With DFT-LDA, we obtain for ScNi₂Sb in Fm-3m, no. 225 a formation energy from the elements of -0.62 eV per atom.
Calculations on GaSnBi in I4mm, no. 107 with PET-OMAD-S (machine-learned potential) yield a formation energy from the elements of 0.05 eV per atom.
With MACE-MPA-0 (machine-learned potential), we obtain for Bi₂CN₂O₂ in P6₃/mmc, no. 194 a formation energy from the elements of -0.63 eV per atom.
With HSE, we obtain for Ni₂BC in Cc, no. 9 (remark: doubtful: it includes the strain energy of another functional's geometry) a formation energy from the elements of 0.22 eV per atom.
With mBEEF, we obtain for Ni₅B₂ in Cmmm, no. 65 (remark: doubtful: it includes the strain energy of another functional's geometry) a formation energy from the elements of -0.07 eV per atom.
With GGA-PBEsol, we obtain for Mn₂CuCoSe₄ in P-42m, no. 111 (remark: doubtful) a formation energy from the elements of -0.24 eV per atom.
Calculations on Na₃Zn in Fm-3m, no. 225 with HSE (remark: doubtful: it includes the strain energy of another functional's geometry) yield a formation energy from the elements of 0.10 eV per atom.
Calculations on ZnBeSeTe in P3m1 with DFT-LDA yield a formation energy from the elements of -0.49 eV per atom.